Simulation summary

OH-terminated monoclinic HfO2(-111) (2.3 terminal and 2.3 bridging OH nm⁻²), reaction O-H* + RuO4 → O-RuO3(OH)*, lateral cell area: 1.31 nm² by r2SCAN+rVV10 (remark: this method missed its lab check on barriers; a lower path may exist; the adsorbed and transition states count from slightly different forms of the surface; the reference surface relaxed to a lower form; the surface rearranged as it relaxed) → activation barrier (from the adsorbed state) 1.22 eV